Crystal	Symmetry	Case	Theory	Remark	Result
Ca2Pd6Sb	C2/m	Co substituting for Pd (10-fold site), 1 in 24	DFT-HSE06	doubtful: it includes the strain energy of another functional's geometry	substitution energy 0.7 eV
gillardite (H₆Cu₃NiO₆Cl₂)	-	neutral interstitial Ni (Niᵢ), 36-atom host supercell	DFT-PBEsol	-	density of states within about 0.4 eV of the Fermi level 0.228 states/eV per atom; spin polarisation near the Fermi level -19.32 %; largest spin moment on one atom 1.572 μB